Relaxed structures from a DFT study of the reaction Ru(EtCp)(dmpd)* → Ru(CH3C(CH)CHC(CH2)CH3)(EtCp)* + H* on Ru(10-15) precovered with 5.9 NH per nm²

They can include metastable forms and reference structures, such as a clean host or a free molecule. Learned potentials proposed many of the starting structures, and made any amorphous part.

A slab (H10N10Ru100), relaxed in rev-vdW-DF2 with the first 50 atoms held:
120
Lattice="14.2115 0 0 -6.4626 11.9131 0 0 0 27.5" pbc="T T F"
Ru 7.378 0.919 6
Ru 6.086 3.301 6
Ru 4.793 5.684 6
Ru 3.501 8.067 6
Ru 2.208 10.449 6
Ru 0.273 0.148 6.134
Ru -1.02 2.53 6.134
Ru -2.312 4.913 6.134
Ru -3.605 7.296 6.134
Ru -4.897 9.678 6.134
Ru 4.793 1.058 6.803
Ru 3.501 3.441 6.803
Ru 2.208 5.824 6.803
Ru 0.916 8.206 6.803
Ru -0.377 10.589 6.803
Ru 11.899 0.287 6.937
Ru 10.607 2.67 6.937
Ru 9.314 5.053 6.937
Ru 8.022 7.435 6.937
Ru 6.729 9.818 6.937
Ru 2.208 1.198 7.607
Ru 0.916 3.581 7.607
Ru -0.377 5.963 7.607
Ru -1.669 8.346 7.607
Ru -2.962 10.729 7.607
Ru 9.314 0.427 7.741
Ru 8.022 2.81 7.741
Ru 6.729 5.192 7.741
Ru 5.437 7.575 7.741
Ru 4.144 9.957 7.741
Ru -0.377 1.338 8.41
Ru -1.669 3.72 8.41
Ru -2.962 6.103 8.41
Ru -4.254 8.485 8.41
Ru -5.547 10.868 8.41
Ru 6.729 0.567 8.544
Ru 5.437 2.949 8.544
Ru 4.144 5.332 8.544
Ru 2.852 7.714 8.544
Ru 1.559 10.097 8.544
Ru 11.25 1.477 9.214
Ru 9.957 3.86 9.214
Ru 8.665 6.242 9.214
Ru 7.372 8.625 9.214
Ru 6.08 11.008 9.214
Ru 4.144 0.706 9.348
Ru 2.852 3.089 9.348
Ru 1.559 5.471 9.348
Ru 0.267 7.854 9.348
Ru -1.026 10.237 9.348
Ru 8.673 1.609 10.002
Ru 7.396 4.012 10.031
Ru 6.076 6.372 10.002
Ru 4.798 8.777 10.042
Ru 3.494 11.145 10.011
Ru 1.559 0.858 10.123
Ru 0.27 3.221 10.125
Ru -1.012 5.622 10.124
Ru -2.321 7.996 10.132
Ru -3.592 10.372 10.13
Ru 6.076 1.761 10.78
Ru 4.771 4.122 10.795
Ru 3.493 6.507 10.799
Ru 2.192 8.911 10.781
Ru 0.914 11.289 10.789
Ru 13.196 0.982 10.933
Ru 11.894 3.362 10.923
Ru 10.575 5.74 10.946
Ru 9.305 8.147 10.929
Ru 7.983 10.502 10.935
Ru 3.466 1.879 11.633
Ru 2.165 4.243 11.578
Ru 0.884 6.627 11.622
Ru -0.44 9.028 11.607
Ru -1.714 11.42 11.628
Ru 10.609 1.168 11.849
Ru 9.315 3.512 11.794
Ru 8.062 5.859 11.792
Ru 6.704 8.293 11.84
Ru 5.446 10.63 11.824
Ru 1.013 2.075 12.349
Ru -4.25 11.569 12.311
Ru -0.323 4.456 12.374
Ru -1.592 6.845 12.367
Ru -2.887 9.259 12.375
Ru 7.876 1.237 12.485
Ru 6.632 3.565 12.5
Ru 5.377 5.956 12.517
Ru 3.986 8.322 12.561
Ru 2.66 10.734 12.588
Ru 5.443 1.416 13.228
N 7.008 6.805 13.203
Ru 10.058 6.994 13.199
Ru 8.685 9.409 13.191
Ru 0.254 10.938 13.228
N 4.308 11.588 13.186
Ru 7.453 11.687 13.199
Ru 12.613 2.263 13.253
N 10.445 2.637 13.335
Ru 4.2 3.759 13.321
Ru 11.314 4.573 13.28
Ru 2.859 6.207 13.349
Ru 1.552 8.523 13.258
N 6.689 9.8 13.42
N 0.091 1.504 14.038
N -2.516 6.342 14.084
N -3.874 8.809 14.068
H 9.981 2.374 14.214
N -1.165 3.995 14.155
H 7.298 6.986 14.172
H 4.62 11.742 14.155
H 6.164 9.512 14.255
N 3.121 7.938 14.383
N 3.397 4.855 14.66
H 0.518 1.764 14.934
H -2.102 6.521 15.006
H -3.469 9.043 14.981
H -0.798 4.201 15.092
H 3.425 8.13 15.342
H 3.77 5.04 15.601
